HSE predicts that the complex formed by a nitrogen-on-oxygen substitution and a chlorine-on-oxygen substitution in monoclinic O2Zr in No. 14 (charge -1, spin 1/2, on the O site with 4 Zr at a mean 2.21 Å and the O site with 3 Zr at a mean 2.09 Å, about C1 symmetry, nucleus: Zr with 7 O at 2.06 to 2.28 Å, 3.11 Å from the atom with the most spin) (remark: not checked against measurements) has a CQ(⁹¹Zr) of -7.61 MHz and a quadrupole asymmetry parameter of 0.84. DD-PBE0 on HSE06 geometries predicts that an yttrium-on-hafnium substitution in HfO4Zr in No. 7 (polar orthorhombic phase, Hf and Zr in alternate (001) planes, charge 0, spin 1/2, about C1 symmetry, nucleus: Zr with 7 O at 2.05 to 2.23 Å, 3.16 Å from the atom with the most spin) (remark: a lower, rearranged state exists; the defect's images may have set the spin's place) has a CQ(⁹¹Zr) of 17.4 MHz and a site spin magnetisation (Voronoi-cell integration) of -0.006 electrons.